Calculated properties

| Compound | System | Theory | Remark | Result |
|---|---|---|---|---|
| α-cristobalite SiO2(101) with 4.9 single silanols per nm² | reaction O-H* + SiMe(OMe)3 + MeNH2 → O-SiMe(OMe)2* + MeOH + MeNH2 (first ligand exchange), 1.63 nm² cell | rev-vdW-DF2//r2SCAN+rVV10 | not checked against measurements | co-adsorption energy of both molecules before reaction, negative if bound -1.79 eV; energy of the separated products relative to the separated reactants -0.54 eV; energy of the separated products relative to the separated reactants for the best site identified -0.78 eV; energy of reaction with all products still adsorbed, relative to the isolated reactants -1.59 eV; E$_{des}$ of both gaseous products 1.04 eV |
| hydrogen-terminated germanium (110) with one Ge-H bond per top-layer atom | etch step (*Ge)(*GeH)2Ge(OH) + H2O(g) + H2O(g) → (*Ge)(*GeH)Ge(OH)2 + *GeH2 + H2O(g) (H2O breaking the Ge-Ge chain bond, with a second H2O as the proton's relay), 1.36 nm² cell | rev-vdW-DF2//r2SCAN+rVV10 | not checked against measurements | co-adsorption energy of the two reactant molecules (negative if bound) -0.82 eV; energy of the separated products relative to the separated reactants 0.94 eV; reaction energy ΔE$_{r}$ (free reactants to adsorbed products, desorption excluded) 0.66 eV; E$_{des}$ of the gaseous product 0.28 eV |
| β-Si3N4(0001) with 6.0 Si-H and 6.0 NH per nm² | etch step (*N)2(*NH)SiH + HF(g) + H2O(g) → (*N)(*NH)SiHF + *NH + H2O(g) (HF breaking the Si-N back bond (to *N), with H2O as the proton's relay), 1.50 nm² cell | HSE06-D3(BJ)//r2SCAN+rVV10 with a CCSD(T) cluster correction | not checked against measurements | co-adsorption energy of the two reactant molecules (negative if bound) -0.85 eV; energy of the separated products relative to the separated reactants 0.07 eV; reaction energy ΔE$_{r}$ (free reactants to adsorbed products, desorption excluded) -0.21 eV |